Simulation summary

Task: estimate the HSE06 result for HfTiZr₄Ga₄ (space group P4/m).
Answer: K_0 121 GPa